When the (010) surface plane of Cu2Ni (space group Immm) (5.4 Å thick film) is calculated with GGA-PBEsol, the work function is 4.7 eV.